DFT results

r2SCAN+D3(BJ) gives Hf1 O4 Pt1 in Cmmm (initial structure: P2/m) a total energy with respect to the I41md structure of -18.63 meV per atom.
vdW-DF3-opt2 gives ZrTe (zirconium monotelluride) in F-43m (remark: doubtful: it includes the strain energy of another functional's geometry) a total energy with respect to the I41md structure of 877.5 meV per atom.
RPA@r2SCAN predicts that TaP in Fm-3m has a total energy with respect to the I41md structure of 532.2 meV per atom.